Computed values

Zn in place of one Mo atom 0.1 Å below the Mo/Si-terminated tetragonal MoSi2(110) surface / rev-vdW-DF2 / height of Zn above the clean surface's top atoms -0.10 Å / displacement of Zn from the lattice site 0.00 Å / distance from Zn to the nearest Si 2.60 Å / distance from Zn to the nearest Mo 3.13 Å / Bader charge of Zn 0.09 e / largest displacement of a host atom 0.09 Å